Calculated properties

We ran DFT-PBEsol on Ca<sub>2</sub>RbCsAsSb (space group P4mm) and found that its formation energy is -0.8 eV atom⁻¹.

We ran PET-MAD-S 1.6 (machine-learned potential) on KZnSb (space group P63/mmc) and found that its formation energy is -0.5 eV atom⁻¹.

We ran DFT (LDA) on Sc3Sb2Te (space group P-3m1) and found that its formation energy is -1.2 eV atom⁻¹.

We ran LAK on Al<sub>2</sub>In<sub>2</sub>Sc<sub>3</sub>N<sub>7</sub> (space group R-3m) (remark: doubtful: it includes the strain energy of another functional's geometry) and found that its formation energy is -1.2 eV atom⁻¹.